Computed values

Task: estimate the LDA+U result for an atomically thin sheet of cobalt(IV) oxide (CoO<sub>2</sub>).
Answer: ionization energy 8.63 eV

Task: estimate the HSE result for an atomically thin sheet of InGaSe<sub>2</sub> (bilayer, 0° twist, Se atop Se) (remark: doubtful).
Answer: ionization energy 6.28 eV

Task: estimate the optB88-vdW result for an atomically thin sheet of calcium dichloride (CaCl<sub>2</sub>) (parallel-stacked bilayer, Cl on top of Ca).
Answer: ionization energy 8.14 eV

Q: What does HSE give for an atomically thin sheet of zirconium nitride bromide (ZrNBr) (2L, θ = 180°, Br atop N)?
A: The ionization energy is 6.84 eV.

Q: What does PBE+D3(BJ) give for an atomically thin sheet of MnBi<sub>2</sub>Te<sub>4</sub> (parallel-stacked bilayer, Te on top of Bi)?
A: The ionization energy is 4.51 eV.

Task: estimate the r2SCAN+D3(BJ) result for a sheet of Bi2Te3.
Answer: ionization energy 5.57 eV

Q: What does HSE06@PBE give for a sheet of Bi2S3 (two layers, parallel, S over S)?
A: The ionization energy is 6.63 eV.

Task: estimate the HSE06@PBE result for a sheet of Al2TeSe (remark: doubtful).
Answer: ionization energy 5.56 eV

Q: What does r²SCAN give for an atomically thin sheet of WSSe (remark: doubtful)?
A: The ionization energy is 5.93 eV.

Task: estimate the PBEsol+D3 result for an atomically thin sheet of BiSbSeTe<sub>2</sub> (2L, θ = 180°, Te atop Sb) (remark: doubtful).
Answer: ionization energy 5.03 eV

Task: estimate the HSE result for an atomically thin sheet of gallium monoselenide (GaSe).
Answer: ionization energy 6.38 eV

Q: What does HSE give for an atomically thin sheet of BiSbSe<sub>3</sub> (bilayer, parallel stacking, Se above subsurface Se) (remark: doubtful)?
A: The ionization energy is 5.70 eV.

Q: What does HSE give for a sheet of Sb2Te3?
A: The ionization energy is 5.12 eV.

Task: estimate the HSE result for a sheet of ScSbSe2Te (two layers, turned 180°, Te over Se) (remark: doubtful).
Answer: ionization energy 3.76 eV

Q: What does GGA-PBE give for an atomically thin sheet of titanium(IV) selenide (TiSe<sub>2</sub>) (bilayer, 0° twist, Se atop Se)?
A: The ionization energy is 5.94 eV.

Task: estimate the PBE+D3 result for a sheet of InS (two layers, turned 180°, S over S).
Answer: ionization energy 6.20 eV